First-principles data

HSE06 hybrid DFT predicts that a neutral Zn-site vacancy (V<sub>Zn</sub>) (site 1 of 2) in SnZnO<sub>2</sub> (tin zinc oxide) (space group P-1) (32-atom host supercell) has an average outward movement of the atoms coordinating the defect site of 0.294 Å and a maximum host-atom displacement of 0.837 Å.
r2SCAN meta-GGA predicts that a neutral Ag-on-Ge antisite in AgInGeO4 (space group I-4) (28-atom cell) has an average outward movement of the atoms coordinating the defect site of 0.047 Å and a maximum host-atom displacement of 0.847 Å.
r2SCAN meta-GGA predicts that a neutral Y-site vacancy (V<sub>Y</sub>) in La-Y-Al compound LaYAl<sub>2</sub> (space group Fm-3m) (32-atom host supercell) has an average outward movement of the atoms coordinating the defect site of -0.018 Å and a maximum host-atom displacement of 0.095 Å.
r2SCAN meta-GGA predicts that a neutral Ag-site vacancy (V<sub>Ag</sub>) in Ag-Cu-Sn compound AgCu<sub>4</sub>Sn (space group F-43m) (24-atom host supercell) has an average outward movement of the atoms coordinating the defect site of -0.025 Å and a maximum host-atom displacement of 0.119 Å.
r2SCAN meta-GGA predicts that a neutral Nb-site vacancy (V<sub>Nb</sub>) in Sr<sub>3</sub>HfNb<sub>2</sub>O<sub>9</sub> (strontium hafnium niobium oxide) (space group P4/mmm) (30-atom host supercell) has an average outward movement of the atoms coordinating the defect site of 0.104 Å and a maximum host-atom displacement of 0.316 Å.
r2SCAN meta-GGA gives a neutral O vacancy (2-fold site) in MnCu2O5 (space group C2/m) (32-atom cell) (remark: doubtful: the result may have an error that comes from the set-up or the analysis) an average outward movement of the atoms coordinating the defect site of 0.215 Å.
r2SCAN meta-GGA gives a neutral Na-site vacancy (V<sub>Na</sub>) in Na<sub>6</sub>OTe<sub>2</sub> (space group P-3m1) (27-atom host supercell) an average outward movement of the atoms coordinating the defect site of 0.198 Å and a maximum host-atom displacement of 0.428 Å.
r2SCAN meta-GGA predicts that a neutral Nb-site vacancy (V<sub>Nb</sub>) in ZrTi<sub>4</sub>NbN<sub>6</sub> (zirconium titanium niobium nitride) (space group P3m1) (48-atom host supercell) has an average outward movement of the atoms coordinating the defect site of 0.021 Å and a maximum host-atom displacement of 0.095 Å.
r2SCAN meta-GGA gives a neutral Ba-site vacancy (V<sub>Ba</sub>) (4-fold site) in Ba-Mg-In compound Ba<sub>5</sub>Mg<sub>4</sub>In<sub>4</sub> (space group P-1) (26-atom host supercell) an average outward movement of the atoms coordinating the defect site of 0.355 Å and a maximum host-atom displacement of 0.424 Å.
r2SCAN meta-GGA gives a neutral In-site vacancy (V<sub>In</sub>) (site 2 of 4) in In<sub>4</sub>AlN<sub>5</sub> (indium aluminum nitride) (space group Cm) (30-atom host supercell) an average outward movement of the atoms coordinating the defect site of 0.181 Å and a maximum host-atom displacement of 0.246 Å.
r2SCAN meta-GGA gives a neutral Al-site vacancy (V<sub>Al</sub>) (site 1 of 3) in Al<sub>3</sub>B<sub>3</sub>P<sub>4</sub>As<sub>2</sub> (space group Cm) (48-atom host supercell) an average outward movement of the atoms coordinating the defect site of -0.266 Å and a maximum host-atom displacement of 0.639 Å.
r2SCAN meta-GGA predicts that a neutral fluorine vacancy (V_F) in trigonal K2RuF6 (space group P-3m1) (27-atom cell) has an average outward movement of the atoms coordinating the defect site of -0.085 Å and a maximum host-atom displacement of 0.345 Å.
r2SCAN meta-GGA gives a neutral As vacancy (site 2 of 4) in Ga2AlAs2Sb (space group Pm) (24-atom cell) an average outward movement of the atoms coordinating the defect site of -0.079 Å and a maximum host-atom displacement of 0.606 Å.
DFT (PBEsol) gives a neutral Sn vacancy in Fe6AlSn (space group P4/mmm) (32-atom cell) an average outward movement of the atoms coordinating the defect site of -0.131 Å and a maximum host-atom displacement of 0.274 Å.
HSE06 hybrid DFT gives a neutral S-site vacancy (V<sub>S</sub>) (site 1 of 2) in Cd<sub>2</sub>OS (space group Cm) (32-atom host supercell) an average outward movement of the atoms coordinating the defect site of -0.265 Å and a maximum host-atom displacement of 0.600 Å.
r2SCAN meta-GGA gives neutral antisite Cu on the As sublattice (Cu<sub>As</sub>) in Mg<sub>2</sub>CuAs<sub>2</sub>O<sub>8</sub> (space group P-1) (26-atom host supercell) an average outward movement of the atoms coordinating the defect site of 0.109 Å and a maximum host-atom displacement of 0.213 Å.
r2SCAN meta-GGA gives the neutral Na vacancy (site 1 of 2) in trigonal ordered Rb0.5K1.5NaAs (space group P3m1) (32-atom cell) an average outward movement of the atoms coordinating the defect site of 0.156 Å and a maximum host-atom displacement of 0.275 Å.
r2SCAN meta-GGA gives a neutral In-site vacancy (V<sub>In</sub>) (11-fold site) in Ca-Mn-In compound CaMnIn<sub>5</sub> (space group P4/mmm) (28-atom host supercell) an average outward movement of the atoms coordinating the defect site of -0.046 Å and a maximum host-atom displacement of 0.110 Å.
r2SCAN meta-GGA predicts that a neutral Sb-site vacancy (V<sub>Sb</sub>) in Zr<sub>2</sub>Ni<sub>4</sub>GaSb (zirconium nickel gallium antimonide) (space group P-3m1) (32-atom host supercell) has an average outward movement of the atoms coordinating the defect site of -0.140 Å and a maximum host-atom displacement of 0.143 Å.
r2SCAN meta-GGA predicts that a neutral Ag-site vacancy (V<sub>Ag</sub>) (7-fold site) in Sr-Pd-Ag compound Sr<sub>7</sub>Pd<sub>2</sub>Ag<sub>2</sub> (space group Imm2) (33-atom host supercell) has an average outward movement of the atoms coordinating the defect site of 0.034 Å and a maximum host-atom displacement of 0.083 Å.
r2SCAN+rVV10 predicts that a neutral Te-site vacancy (V<sub>Te</sub>) (site 1 of 4) in TiMo<sub>3</sub>Te<sub>8</sub> (titanium molybdenum telluride) (space group P-6m2) (36-atom host supercell) has an average outward movement of the atoms coordinating the defect site of 0.463 Å and a maximum host-atom displacement of 1.716 Å.
r2SCAN meta-GGA predicts that neutral antisite Rh on the P sublattice (Rh<sub>P</sub>) (next to 3 Rh) in La<sub>2</sub>RhPtP<sub>2</sub> (lanthanum rhodium platinum phosphide) (space group P3m1) (54-atom host supercell) has an average outward movement of the atoms coordinating the defect site of 0.103 Å and a maximum host-atom displacement of 0.103 Å.
r2SCAN meta-GGA gives a neutral Sc-site vacancy (V<sub>Sc</sub>) in Sc-Mo-Al compound Sc<sub>2</sub>MoAl<sub>3</sub> (space group R-3m) (24-atom host supercell) an average outward movement of the atoms coordinating the defect site of -0.003 Å and a maximum host-atom displacement of 0.119 Å.
r2SCAN meta-GGA predicts that a neutral Se-site vacancy (V<sub>Se</sub>) (next to 2 Ag and 2 Sn) in Ag<sub>2</sub>SnSe<sub>3</sub> (silver tin selenide) (space group Cm) (36-atom host supercell) has an average outward movement of the atoms coordinating the defect site of 0.125 Å and a maximum host-atom displacement of 0.666 Å.